(110)-oriented MgHf2Ir3 surface (space group P4/mmm), 8.9 Å thick film by PBEsol (remark: doubtful) -> density of electronic states g(E) within roughly 0.2 eV on either side of the Fermi level 0.482 states/eV per atom